PBEsol gives InGaF6 (R-3) a bulk modulus B_0 of 26 GPa. rVV10 gives PtTiS3Te (P3m1) a DOS within ~0.2 eV of E_F of 0.301 states/eV per atom, an isotropic shear modulus μ (Hill approximation) of 22.05 GPa, an E_VRH of 56.36 GPa, a second-order elastic constant C11 of 125.3 GPa, a second-order elastic constant C12 of 39.55 GPa and a second-order elastic constant C13 of 18.91 GPa. vdW-DF3-opt1 gives ZrPtZn2 (F-43m) a theoretical energy band gap of 0.00 eV. PBEsol gives NiV5 (P2/m) a volume of 12.5 Å³ per atom. PBEsol gives ZnAuLu2 (Pm) a lowest optical phonon frequency at Γ (imaginary shown as negative) of 69.05 1/cm. r2SCAN50 predicts that NiCs2O2 (I4/mmm) has a theoretical energy band gap of 7.48 eV. r2SCAN+SOC gives SnCd2LaGe (I4mm) an E_form of -0.42 eV atom⁻¹. r²SCAN predicts that LuNiF6 (R-3) (on the lattice of LuRhF6) (remark: doubtful; without LO-TO splitting) has a highest-frequency Γ mode without LO–TO splitting of 589 1/cm. HSE06 predicts that AlNiMnW (F-43m) has a bulk modulus B_0 of 242 GPa. optB86b-vdW gives Ta3Li2 (I4/mmm) a DOS within ~0.2 eV of E_F of 0.745 states/eV per atom. AM05 predicts that MgRh2CuB (P4/mmm) has a volume of 12.8 Å³ per atom. r2SCAN+D3(BJ) predicts that VRb2F4 (I4/mmm) (+1% (001) biaxial strain) has a volume of 17.1 Å³ per atom. RPA@r2SCAN predicts that AlNiMoW (F-43m) (remark: doubtful: a missing or small moment may come from starting with too little spin, or none) has an E_form of 0.02 eV atom⁻¹. LDA gives CdBaOSe (P6_3mc) (+1.5% (0001) biaxial strain) a low-frequency dielectric constant of 11.8. WC gives kotulskite (palladium monotelluride) (P6_3/mmc) (+1% biaxial strain in (0001), no Poisson relaxation) a DOS within ~0.2 eV of E_F of 0.533 states/eV per atom and a mean carrier speed at the Fermi energy of 5.666 10⁵ m/s. SevenNet-0 (machine-learned potential) predicts that Hf2SnN (P63/mmc) (on the lattice of Hf2GeN) has a lowest optical phonon frequency at Γ (imaginary shown as negative) of 52.32 1/cm. Experimentally, Pt3Zr (P63/mmc) has a formation enthalpy of -552 kJ/mol (298 K). HSE06 predicts that Cu3Au-type Pt3Zr has an E_form of -1.22 eV atom⁻¹. rVV10 gives Sn3Se4Te2 (P3m1) a DOS within ~0.2 eV of E_F of 0.377 states/eV per atom. PBEsol predicts that ordered Ga0.5Al0.5N (R-3m) (external pressure of 3 GPa) has a volume of 8.7 Å³ per atom. r²SCAN gives ZnPd2Ni (Fm-3m) (in the unit cell of NiAu2Zn) a mean nearest-neighbour (NN) spacing of 2.670 angstrom and a ⟨d_NN⟩ (Pd site, 8-fold coordination) of 2.670 angstrom. WC gives B4NAs3 (Amm2) a volume of 11.8 Å³ per atom. r2SCAN+D3(BJ) predicts that cadmium(II) oxide (CdO) (Fm-3m) (-1.6% uniaxial strain parallel to [001]) has a ΔE vs. the undeformed cell of 1.713 meV per atom and a uniaxial normal stress (compression negative) of -2.710 GPa. r2SCAN+SOC gives AlGa2Tl2Sb5 (R3m) a volume of 32.1 Å³ per atom. LDA gives KNaZn2As2 (P-3m1) a hole eff. mass (directional harmonic avg.) of 0.104 m0.